Crystal & Symmetry & System & Theory & Result & lab value \\
\hline
tetragonal ordered Al$_{0.5}$In$_{0.5}$ & P4/mmm & - & GGA-PBE & atomic volume 22.2 Å3/atom & - \\
monoclinic Li$_2$YBiS$_4$ & C2/m & - & revPBE & lowest optical-branch frequency at the BZ center (negative for an imaginary mode) 68.50 cm⁻¹ & - \\
orthorhombic Na$_2$PtO$_2$ & Immm & (001) biaxial strain, ε = +1.2% & GGA-PBE & total energy per atom referenced to zero strain 1.869 meV/atom; mean in-plane normal stress in the tension-positive convention 1.944 GPa & - \\
orthorhombic BaPbZr$_2$O$_6$ & Amm2 & -3% (100) biaxial strain, out-of-plane dimension fixed & GGA-PBEsol & computed lowest direct band-gap energy E$_{dir}$ 3.674 eV & - \\
orthorhombic ordered In$_{0.8}$Ga$_{0.2}$P & Imm2 & uniaxial [001] strain of -3.6% & GGA-PBEsol & conduction-band effective mass 0.06 m₀ & - \\
2H-gold & - & (11$\bar{2}$0) biaxial strain, ε = +0.8% & r²SCAN & computed energy gap 0.00 eV & unstrained Au (phase not stated): band gap 0 eV (a metal, no gap) \\
trigonal GaAl$_2$SbAs$_2$ & P3m1 & - & GGA-PBE & atomic volume 25.8 Å3/atom & - \\
monoclinic TaPt$_2$Te$_6$ & C2/m & under 4.5 GPa & r2SCAN+D3(BJ) & d$_{max}$ from Ta to its first coordination shell 2.774 angstrom; (V − V$_0$)/V$_0$ -8.596 % & - \\
tetragonal nickel sulphide (NiS) & P4$_2$/mmc & with the lattice vectors of PtS & PET-OMat-S (machine-learned potential) & modulus of rigidity (Hill average) 29.95 GPa; isotropic Young's modulus in the Voigt–Reuss–Hill (VRH) scheme 72.68 GPa; C11 77.36 GPa; C12 11.08 GPa; C13 23.59 GPa; C33 123.2 GPa & - \\
tetragonal Ni$_4$AgCuSn$_2$ & P4/mmm & uniaxial [100] strain of -0.5% & GGA-PBEsol & DOS near E$_F$ (about ±0.2 eV) 0.571 states/eV per atom; total energy per atom referenced to zero strain 0.027 meV/atom; tension-positive uniaxial stress -0.217 GPa & - \\
rhombohedral MoTeSe & R3m & (0001) biaxial strain, ε = +1% & GW (G0W0 from PBE) & computed energy gap 0.82 eV & - \\
rhombohedral YGaO$_3$ & R32 & - & GGA-PBE & modulus of rigidity (Hill average) 58.53 GPa; isotropic Young's modulus in the Voigt–Reuss–Hill (VRH) scheme 156.4 GPa; C11 267.8 GPa; C12 136.4 GPa; C13 108.4 GPa & - \\
tetragonal HgCd$_4$S$_4$Se & I$\bar{4}$m2 & - & PET-OMAD-S (machine-learned potential) & atomic volume 25.5 Å3/atom & - \\
monoclinic WMoS$_2$Te$_2$ & Cm & (100) biaxial strain, ε = +1.5% & r²SCAN & computed energy gap 0.76 eV & - \\
orthorhombic Ni$_2$In$_2$O$_5$ & Cmc2$_1$ & - & PBE+U & magnetic moment 0.44 μ_B/atom & - \\
Cs4InNbBr12 & R-3m & - & PET-MAD-S 1.6 (machine-learned potential) & E$_{form}$ -1.67 eV atom⁻¹ & - \\